First-principles data

Task: estimate the Boltzmann equation in PET-OMat, on a structure that the potential relaxed and DFT didn't result for rhombohedral MnGe(BO3)2 [R-3] (temperature: 300) (remark: without scattering by spins).
Answer: bb component of the lattice thermal conductivity tensor at 300 K (BTE with MLIP force constants) 11.20 W/m-K and phonon thermal conductivity along the c axis at 300 K from the BTE with an ML potential 7.84 W/m-K

Q: What does HSE give for tetragonal Zr3GeO8 [I-42m]?
A: The calculated min. direct gap is 5.97 eV, the D_calc is 6.03 g/cm^3 and the energy relative to competing phases is 6 meV/atom.

Q: What does a learned potential, on a structure that the potential relaxed and DFT didn't give for cubic ordered Zr0.875Ti0.125N [Fm-3m]?
A: The MLIP-relaxed volume (no DFT relaxation) is 11.57 Å³/atom, the MLIP formation energy (MLIP-relaxed structure, no DFT relaxation) is -1.873 eV per atom and the ML-potential decomposition energy (negative if stable, structure relaxed by the potential and not by DFT) is 24 meV/atom.

Q: What does HSE give for monoclinic Nb3Sb3O13 [Cm]?
A: The volume is 15.4 Å³/atom.